Q: What does DFT (LDA) give for LiSc2Ga2 (100) in P4/mbm (13.7-Å-thick slab) (remark: doubtful: it includes the strain energy of another functional's geometry)?
A: The specific surface energy is 1.57 J m⁻².

Q: What does HSE06@PBE give for a (110) slab of GaP (gallium phosphide) (3.8-Å-thick slab)?
A: The calculated energy band gap is 2.56 eV.
When GaP (F-43m) is measured, the band gap is 2.3 eV (p-type).

Q: What does DFT-PBEsol give for a substitutional cobalt impurity (Co_Cu) in Cu (copper) (on 1 of 27 sublattice sites)?
A: The substitution energy E_sub is 0.62 eV.

Task: estimate the DFT-r2SCAN result for a (100) slab of In2O3 (indium oxide) in C2/m (17.4-Å-thick slab).
Answer: calculated energy band gap 1.28 eV
Measurements on bulk In2O3 (Ia-3) find a band gap of 2.72 eV (single crystal, indirect, optical absorption).